Crystal, Space group, System, Theory, Remark, Result
Co-Al compound CoAl6, C2/m, "(001) facet, t_film = 19.0 Å", r2SCAN, doubtful: it includes the strain energy of another functional's geometry, surface energy γ 1.0 J/m^2
AlGa2PAs2, P3m1, "(11-20) facet, t_film = 5.9 Å", HSE06@PBE, -, calculated bandgap energy 0.9 eV